gallium nitride (GaN), Cd-Cd pair (Cd_Ga–Cd_Ga), net magnetization 1 μB (q = -1), 0 μB (q = -2)
functional: HSE06 hybrid DFT
remark: the pair isn't bound at some charges; such energies were too low in their lab check
vertical emission energy for radiative electron capture at charge state -1: 1.47 eV
E_opt (vertical), electron photoionization to the conduction band from charge -2: 2.26 eV
Eem^vert (h⁺ capture, initial q = -2): 0.96 eV
vertical optical transition energy for hole ionization at q = -1: 1.74 eV

diamond (C), substitutional Tc, net magnetization 1 μB (q = 0), 0 μB (q = -1)
functional: r2SCAN meta-GGA
remark: such energies were too low in their lab check
vertical emission energy for radiative electron capture at charge state 0: 1.89 eV
E_opt (vertical), electron photoionization to the conduction band from charge -1: 1.95 eV
Eem^vert (h⁺ capture, initial q = -1): 2.41 eV
vertical optical transition energy for hole ionization at q = 0: 2.47 eV

hexagonal La2O3 (space group P-3m1), vanadium (V, which isn't a vacancy) on La's site, net spin 3 μB at charge -1 and 4 μB at charge -2, in a metastable form at charge -1
functional: HSE06 hybrid DFT
remark: it has rearranged away from the named sites; the host also self-traps holes; such energies were too low in their lab check
Eem^vert (h⁺ capture, initial q = -2): 3.47 eV

gallium phosphide (GaP), Ag atom occupying a Ga lattice site, net magnetization 1 μB (q = -1), 0 μB (q = -2)
functional: DD-r²SCAN
remark: such values missed their lab check
vertical emission energy for radiative electron capture at charge state -1: 1.33 eV
E_opt (vertical), electron photoionization to the conduction band from charge -2: 1.58 eV
Eem^vert (h⁺ capture, initial q = -2): 0.77 eV
vertical optical transition energy for hole ionization at q = -1: 1.03 eV

tetragonal rutile SnO2, Ga atom occupying a Sn lattice site, spin-polarized, total moment 2 μB at charge state +1 and 1 μB at charge state 0, not the lowest-energy structure but a metastable one at charge state 0
functional: HISS
remark: such values missed their lab check
vertical emission energy for radiative electron capture at charge state +1: 1.45 eV
vertical optical transition energy for hole ionization at q = +1: 2.60 eV

Si, Zn-Co pair (Zn_Si–Co_i), net magnetization 1 μB (q = 0), 2 μB (q = -1)
functional: r2SCAN meta-GGA
remark: the spin is unsure; such energies were too low in their lab check
vertical emission energy for radiative electron capture at charge state 0: 0.47 eV
E_opt (vertical), electron photoionization to the conduction band from charge -1: 0.58 eV
Eem^vert (h⁺ capture, initial q = -1): 0.20 eV
vertical optical transition energy for hole ionization at q = 0: 0.30 eV

cubic Y2O3 (space group Ia-3), Ge atom occupying an Y lattice site, yttrium site having 6 oxygen neighbours, mean distance 2.28 Å, excess of spin-up over spin-down worth 0 μB at charge -1 and 1 μB at charge -2, charge -1 relaxed to a metastable form
functional: r2SCAN meta-GGA
remark: the host also self-traps holes; such energies were too low in their lab check
Eem^vert (h⁺ capture, initial q = -2): 2.70 eV

baddeleyite (ZrO2), C atom occupying an O lattice site, at the O site with 3 Zr neighbors (average distance 2.09 Å), spin moment 0 μB in the +6 charge state and 1 μB in the +5 charge state
functional: HISS
remark: it has rearranged away from the named sites; one charge is never the lowest (negative U); an unsure charge correction; the host also self-traps holes; such values missed their lab check
Eem^vert (h⁺ capture, initial q = +5): 1.21 eV
vertical optical transition energy for hole ionization at q = +6: 5.23 eV